formula; symmetry; system; functional; remark; result; experiment
Sn2Pr (061) surface; Cmmm; -; r²SCAN; -; electron work function 4.09 eV; -
Be3ZnTe4; I-42m; temperature: 600, bands: hse06, carriers: electrons, doping: 19; r2SCAN's bands fitted to HSE06's (with spin-orbit coupling); -; SOC-included HSE06 gap of the input bands 2.41 eV; -
Hf2Sb3Te; Pnnm; -; r2SCAN+rVV10, for the best-conducting or the mean polarisation; above a zero of ε1 at 0.37 eV that is too damped to count; lowest plasmon energy (best-conducting or mean polarization) 17.40 eV; -
Pt5BaGe2 (100) surface; Immm; -; r²SCAN; -; specific surface energy 0.97 J/m^2; -
Cu3SiTe4 (101) surface; I-42m; -; r2SCAN+rVV10; -; specific surface energy 0.55 J/m^2; -
Cd5OS4; I-4m2; -; r2SCAN+rVV10; -; "maximum thickness-mode coupling k_t² for longitudinal bulk acoustic waves 3.5 %; maximum longitudinal piezoelectric strain coefficient 12.6 pC/N; maximum longitudinal piezoelectric constant e_33 0.56 C m⁻²; maximum effective transverse piezoelectric coefficient e31,f 0.62 C m⁻²; maximum piezoelectric voltage constant g_33 130.9 mV m/N; maximum piezoelectric energy-harvesting FOM (e31,f)²/(ε_0ε_r) 4.3 GPa"; -
CsGdSe4; P4/nbm; -; HSE06; -; calculated direct band gap 2.01 eV; -
BaSiN2; Cmce; -; HSE06; -; E_form -1.23 eV atom⁻¹; -
Sn4In4Ni (151) surface; Cmmm; no spin; r2SCAN+rVV10; -; specific surface energy 0.52 J/m^2; -
NiGdSb; F-43m; -; r²SCAN; -; E_form -0.94 eV atom⁻¹; -
Zr2YN3; I4/mmm; -; r²SCAN; -; "line resistivity at 8 nm linewidth and 300 K (square cross-section, r2SCAN with any spin-orbit coupling correction) 32.3 uOhm cm; electron transport relaxation time τ_tr at 300 K (Drude model, r2SCAN, incl. any SOC correction) 5.5 fs; r2SCAN Ziman electron-phonon resistivity at 77 K, SOC-corrected where applicable 2.18 uOhm cm; r²SCAN intraband plasma frequency with spin-orbit coupling correction, if any 6.29 eV; phonon-limited TCR at 300 K (r2SCAN, including any SOC correction) 0.421 % per K; resistivity along the most resistive direction divided by that along the least resistive (r²SCAN, any spin-orbit correction included) 1.26"; -
Nb4Ba5O15; P-3m1; -; the Bethe-Salpeter equation (on r2SCAN's bands); -; "BSE binding energy of the lowest singlet exciton 0.691 eV; energy of the lowest singlet exciton relative to the lowest triplet 153.0 meV; first bright exciton's oscillator strength in its most strongly absorbed polarisation 0.2 per nm³; total oscillator strength f_tot of the first bright exciton 0.16 per nm³; energy difference ΔE between the first non-dark singlet state and the lowest singlet state 106 meV; E(first bright exciton) − E(S_1) 106 meV"; -
CaZn7O8; P3m1; (11-20) surface; r²SCAN; -; valence band maximum below the vacuum level 5.55 eV; -
CoCaN; P42/mmc; -; r²SCAN; -; "largest atom-resolved magnetic moment 1.41 μ_B; spontaneous magnetization 0.00 T; E(lowest non-FM order) − E(FM) -249 meV per magnetic atom"; -
CeRb2O3; C2/m; -; r²SCAN; -; magnetic moment per atom 0.00 μB per atom; -
Pb3Zn3TeO14P2; P321; -; r2SCANh, of the electrons alone, at long wavelengths; -; "n_max − n_min 0.019; n 1.888"; Pb3Zn3TeO14P2 (kuksite, Cmmm): refractive index = 1.981 (at 589 nm, greatest principal value)
GaCdLa; C2/m; -; r²SCAN; -; "shear modulus 36 GPa; Young's modulus (Y) 89 GPa"; -
NbSe5; Cmcm; -; r²SCAN; -; "second-largest principal plasma energy ħω_p as a fraction of the largest 0.86; α_sol (flat surface) 56 %; visible light transmission (VLT) at 10 nm film thickness 53 %; plasmonic FOM (−Re ε/Im ε) at 633 nm 0.00; reflectance (633 nm) 41 %; 633 nm reflectivity contrast between light polarizations 23 points"; -
scheelite-type yttrium arsenate; -; -; r2SCAN, under hydrostatic pressure; -; bulk modulus B under hydrostatic conditions 158 GPa; -
ThAgCsS3 (130) surface; Cmcm; -; r2SCAN+rVV10; -; specific surface energy 0.56 J/m^2; -
Ni4CaP2; P42/mnm; -; r²SCAN; -; "calculated density 6.28 g/cm^3; E_compound − E_competing phases 17 meV atom⁻¹; E_coh 4.64 eV atom⁻¹; Fermi-level density of states 0.63 per eV per atom"; -
La3PtSi2; Pnma; -; r²SCAN; -; bulk modulus K 57 GPa; -
HgPrCsTe3; Cmcm; -; r2SCAN+rVV10; 4f moments left out; magnetic moment per atom 0.00 μB per atom; -
SnGa2MgN4; I-42m; -; PBEsol, with the gap widened to HSE06's; -; "high-frequency dielectric constant with the band gap corrected to the HSE06 value 5.5; static dielectric constant ε_0 with a scissor correction to the HSE06 gap 10.0"; -